Simulation summary

| crystal | symmetry | system | theory | calculated band gap [eV] |
|---|---|---|---|---|
| SnGe2SiS8 | P-4 | - | sX-LDA | 3.02 |
| Si2Se | Cmcm | at p = 2 GPa | DFT (LDA) | 0.00 |
| LaSc2InN4 | I4/mmm | on the lattice of YSc2InN4 | DFT-r2SCAN | 0.00 |
| Sr2Zn2In2Al3Ga | C2 | - | DFT-HSE06 | 0.00 |